Computed values

[RPBE//r2SCAN+rVV10] trimethylsilylated amorphous SiO₂ (2.1 OSi(CH3)3 nm⁻², 2.1 OH nm⁻²), etch step (*O)3Si(OSi(CH3)3) + HF(g) + H2O(g) → (*O)2SiF(OSi(CH3)3) + *OH + H2O(g) (HF breaking the Si-O back bond, with H2O as the proton's relay), at the Si that starts bonded to O at 1.59, O at 1.61, O at 1.65 and O at 1.65 Å, whose 1.61 Å bond breaks, 1.45 nm² cell (remark: not checked against measurements; one patch of a glass that a learned potential made; one site of one small amorphous model): E(slab with both reactants co-adsorbed) − E(slab) − ΣE(isolated molecules) = -0.34 eV, relative energy of the separated products (separated reactants = 0) = 0.32 eV, ΔE_rxn (separated reactants → separated products, best site found) = -1.66 eV, relative energy of the adsorbed product state (separated reactants = 0) = 0.19 eV